{"compound": "alpha-CuInSe2", "method": "GGA-PBEsol", "lattice constant a [Å]": 5.767, "length of lattice vector c [Å]": 11.61, "theoretical density [g/cc]": 5.786, "mean nearest-neighbour distance [Å]": 2.452, "average distance from In to its 4 nearest neighbors [Å]": 2.619, "experimental value": "a = 5.782, c = 11.564 Å (chalcopyrite), density = 5.77 g/cm³ (chalcopyrite)"}
{"compound": "NaLaTe2", "space_group": "R-3m", "method": "DD-r2SCANH", "computed band gap Eg [eV]": 2.43}
{"compound": "TiV2WN4", "space_group": "P3m1", "system": "on the lattice of TiTa2WN4", "method": "GGA-PBEsol", "remark": "doubtful", "intrinsic resistivity at 300 K [uOhm cm]": 55.4}
{"compound": "Ru3Al5", "space_group": "Amm2", "system": "on the lattice of Ag3Al5", "method": "BEEF-vdW", "density of electronic states g(E) within roughly 0.2 eV on either side of the Fermi level [states/eV per atom]": 0.801}
{"compound": "ZnAu2GeS2Se2", "space_group": "C2", "method": "GGA-PBEsol", "frequency of the lowest Γ-point optical mode (negative values denote imaginary frequencies) [cm-1]": 45.42}
{"compound": "FeB-type LaSi", "space_group": "Pnma", "method": "GGA-PBEsol", "remark": "without LO-TO splitting", "highest-frequency Γ mode without LO–TO splitting [cm-1]": 319}
{"compound": "FeNi5", "space_group": "P4/mmm", "method": "DFT-LDA", "net magnetization [μ_B/atom]": 0.93}
{"compound": "InTaO4", "space_group": "Cmmm", "system": "+4.5% biaxial strain in the (001) plane", "method": "HSE", "computed band gap Eg [eV]": 3.79}
{"compound": "HfScPdAu3", "space_group": "Imm2", "method": "r²SCAN", "E_form [eV/atom]": -0.83}
{"compound": "ordered NaBr0.5Cl0.5", "space_group": "P4/mmm", "method": "SOGGA", "ΔE_mix vs. Fm-3m NaBr and Fm-3m NaCl [meV atom⁻¹]": 11.85}
{"compound": "Mg3CdO4", "space_group": "Cmmm", "method": "r²SCAN", "atomic volume [Å³/atom]": 10.3}
{"compound": "Rh2Cu3", "space_group": "R-3m", "system": "on the lattice of Au2Cu3", "method": "DFT-LDA", "net magnetization [μ_B/atom]": 0.34}
{"compound": "Lu4N2S2Se", "space_group": "C2/m", "method": "DSH+SOC", "computed band gap Eg [eV]": 2.85}
{"compound": "AgCN", "space_group": "R3m", "method": "PBEsol+D3(BJ)", "remark": "doubtful: it relaxed to a cell whose proportions differ from the given one's by over 8%", "atomic volume [Å³/atom]": 16.0}
{"compound": "TiAu2Zn", "space_group": "P4/mmm", "system": "on the lattice of ScAu2Zn", "method": "HSE", "density of electronic states g(E) within roughly 0.2 eV on either side of the Fermi level [states/eV per atom]": 0.449, "spin polarization around the Fermi energy [%]": 16.92, "max. atomic spin moment ms [μB]": 1.029}
{"compound": "NiSiO3", "space_group": "R-3", "system": "-1.5% uniaxial strain along [0001]", "method": "r²SCAN", "max. atomic spin moment ms [μB]": 1.678, "total energy per atom referenced to zero strain [meV atom⁻¹]": 2.104, "σ_uniaxial (tensile > 0) [GPa]": -5.160}
{"compound": "Zr3Ga", "space_group": "Pm-3m", "method": "GGA-PBEsol", "remark": "doubtful: two programs disagree under PBEsol", "intrinsic resistivity at 300 K [uOhm cm]": 28.7}
{"compound": "Ag2ZnSiSSe3", "space_group": "Cm", "system": "-2.4% biaxial strain in the (100) plane", "method": "r²SCAN", "frequency of the lowest Γ-point optical mode (negative values denote imaginary frequencies) [cm-1]": 37.09}
{"compound": "D03 Fe3Ga", "system": "+2.25% shear strain between [001] and [110]", "method": "DFT-LDA", "net magnetization [μ_B/atom]": 1.48}
{"compound": "In2Al3As4Sb", "space_group": "Cm", "method": "HSE", "atomic volume [Å³/atom]": 26.1}
{"compound": "Ge2SSeTe2", "space_group": "P3m1", "method": "rVV10", "atomic volume [Å³/atom]": 26.3}
{"compound": "Li2CaOS", "space_group": "P4/mmm", "method": "SevenNet-l3i5 (machine-learned potential)", "frequency of the lowest Γ-point optical mode (negative values denote imaginary frequencies) [cm-1]": -112.1}
{"compound": "Ti3WC2As2", "space_group": "P3m1", "method": "HSEsol+SOC", "computed band gap Eg [eV]": 0.00}
{"compound": "BaAs2", "space_group": "P21/m", "method": "GGA-PBEsol", "average distance from the Ba site to its 9 nearest neighbors [Å]": 3.360}
{"compound": "rock-salt ZrN", "method": "DFT-LDA", "density of electronic states g(E) within roughly 0.2 eV on either side of the Fermi level [states/eV per atom]": 0.318, "mean Fermi speed [10⁵ m/s]": 10.55}
{"compound": "Rb2CdF2Cl2", "space_group": "I4/mmm", "method": "AM05", "hole effective mass mh* harmonically averaged over directions [m0]": 4.000, "isotropic shear modulus μ (Hill approximation) [GPa]": 11.77, "Young's modulus (Voigt–Reuss–Hill average) [GPa]": 30.64, "C11 [GPa]": 60.02, "C12 [GPa]": 25.01}
{"compound": "Sc2HfTe4", "space_group": "Cmmm", "method": "SevenNet-0 (machine-learned potential)", "isotropic shear modulus μ (Hill approximation) [GPa]": 22.85, "Young's modulus (Voigt–Reuss–Hill average) [GPa]": 55.44, "Hill-averaged Poisson ratio": 0.213, "longitudinal sound velocity vl (polycrystalline) [km s⁻¹]": 3.081, "shear sound speed (polycrystalline) [km s⁻¹]": 1.860, "Debye temperature from elastic wave velocities [K]": 201.7}
{"compound": "AlBP2", "space_group": "P3m1", "system": "+2% uniaxial strain along [11-20]", "method": "r²SCAN", "total energy per atom referenced to zero strain [meV atom⁻¹]": 3.605, "σ_uniaxial (tensile > 0) [GPa]": 3.612}
{"compound": "TiPt2Se3Te3", "space_group": "P3m1", "system": "on the lattice of HfPt2Se3Te3", "method": "rev-vdW-DF2", "density of electronic states g(E) within roughly 0.2 eV on either side of the Fermi level [states/eV per atom]": 0.325}
{"compound": "Y2Co2Cu", "space_group": "Immm", "system": "on the lattice of Y2Ir2Cu", "method": "AM05", "net magnetization [μ_B/atom]": 0.07}
{"compound": "BaAlP2O8", "space_group": "P-3m1", "method": "r2SCAN+D4", "density of electronic states g(E) within roughly 0.4 eV on either side of the Fermi level [states/eV per atom]": 0.496}
{"compound": "ordered Cd0.5Hg0.5Te", "space_group": "P-4m2", "method": "GGA-PBEsol", "atomic volume [Å³/atom]": 34.4}